The (1 0 0) face of Hg2CuBS4 in I-4 (slab thickness = 13.6 Å) was studied in SCAN+rVV10, where its E_vac − E_CBM equals 5.32 eV.
A neutral Mo vacancy (site 2 of 2) in Mo2VSnS8 in P3m1 (36-atom cell) was studied in rVV10, where its density of states N(E) averaged over approximately E_F ± 0.4 eV equals 0.259 states/eV per atom, its degree of spin polarisation around E_F equals -19.28 %, its total spin moment m_s of the cell equals 2.594 Bohr magnetons and its largest local spin magnetic moment μ_spin equals 0.834 Bohr magnetons.
MoZnO4 in P21/c was studied in HSE06 hybrid DFT, where its computed largest spacing between adjacent energy levels near the Fermi level equals 5.964 eV and its computed ε(lowest unoccupied) − ε(highest occupied) equals 5.964 eV. When MoZnO4 (wolframite, P2/c) is measured, the band gap is 3.22 eV.
AuZr4Ge in P4/mcc was studied in r2SCAN meta-GGA, where its lattice parameter along the a axis equals 6.701 Å, its unit-cell parameter c equals 5.526 Å, its D_calc equals 8.492 g/cm^3, its mean nearest-neighbour (NN) spacing equals 2.829 Å and its shortest interatomic distance equals 2.763 Å.